First-principles data

- CaZn2(AsO4)2·4H2O [Pc]: r²SCAN mean electron mass 0.51 m_e
- Gd2MoO6 [No. 142]: r²SCAN mean electron mass 3.70 m_e
- Rb3AgCr2O8 [No. 164]: r²SCAN mean electron mass 9.60 m_e
- Cs4K3LiBr8 [No. 166]: r2SCAN+rVV10 mean electron mass 0.40 m_e
- NdPmO2Se [No. 156]: r²SCAN mean electron mass 0.63 m_e
- Li2CuHgCl6 [P1]: r²SCAN mean electron mass 17.00 m_e
- RbLi2AcBr6 [No. 148]: r2SCAN+rVV10 mean electron mass 0.46 m_e
- SrLaAgS3 [Pnma]: r²SCAN mean electron mass 1.40 m_e
- KCu2Br2Cl [Cmcm]: r2SCAN+rVV10 mean electron mass 0.37 m_e
- C12H8Ca2O6 [P21/c]: r2SCAN+rVV10 mean electron mass 6.40 m_e
- CsRb2HgH5 [No. 140]: r²SCAN mean electron mass 0.62 m_e
- ordered La2Se0.5S2.5 [No. 71]: r2SCAN+rVV10 mean electron mass 0.50 m_e
- wurtz-stannite Cu2FeSiS4: r²SCAN mean electron mass 23.00 m_e
- CaCuMg14O16 [No. 47]: r²SCAN mean electron mass 5.00 m_e
- BaAg2RuBr8 [No. 2]: r2SCAN+rVV10 mean electron mass 8.70 m_e
- CuF2 [Pbca]: r²SCAN mean electron mass 8.10 m_e